Computed values

At the r2SCAN+rVV10 level, monoclinic Np2LaNa3Te6 (C2/m) shows a m* of holes at 17° from the a-axis of 0.45 m_0, a hole effective mass at 17° from the c* axis of 1.3 m_0 and a b-axis hole mass mh,b of 1.6 m_0. According to r2SCAN, Sm6Co2Ga (Immm) has an occupation n_4p per Ga atom of 2.4 and a gallium 4p band centre (filled states only, Fermi level at zero) of -1.54 eV. At the r2SCAN level, Rh4Pt5Zn (P4/mmm) shows a logarithmic volume derivative of the magnetic moment of 5.87 and a B of 248 GPa. At the r2SCAN+rVV10 level, monoclinic Bi2Sr6AsS (P21/c) shows a saturation magnetisation μ_0M_s of 0.031 T and a spin polarization P at the Fermi energy of 92 %. At the r2SCAN level, Fe3Rh2 (P4/mmm) shows a lightness in the CIE L*a*b* color space of 80, a CIE 1976 a* coordinate of 0.00, a colour coordinate b* of -2 and a CIELAB chroma of 2. According to r2SCAN, monoclinic PbTl2Fr2 (C2/c) has a D(EF) with spin-orbit interaction of 0.23 per eV per atom. According to r2SCAN+rVV10, orthorhombic Hg2MgS3 (Imm2) has a C44 of 23.2 GPa, a C55 of 23.1 GPa and a C66 of 8.5 GPa. At the r2SCAN+rVV10 level, monoclinic Bi4Sn2In5 (P2/m) shows a formation energy from the elements of 0.1 eV atom⁻¹. At the r2SCAN level, orthorhombic Zn5Pt6Pd (Immm) shows a density of states at the Fermi energy of 0.33 per eV per atom. According to r2SCAN, orthorhombic ordered Sc3.5In1.5N (Cmmm) has an imaginary dielectric function ε2 (interband only) at 3 eV of 14 and an imaginary dielectric function ε2 (interband only) at 5 eV of 9.1. At the r2SCAN level, monoclinic W2Rb2O7 (P21/c) shows a shear modulus G of 32.5 GPa, a Young's modulus of elasticity of 81.6 GPa, a lateral contraction ratio ν of 0.26, a crystal density of 6.34 g/cm^3, a B of 47.9 GPa and a Ranganathan–Ostoja-Starzewski anisotropy index of 1.3. According to r2SCAN+rVV10, Ge2SiF8 (C2/m) has a b-axis hole mass mh,b of 2.1 m_0, a hole effective mass at 5° from the c* axis of 2.7 m_0 and a m* of holes at 5° from the a-axis of 23 m_0.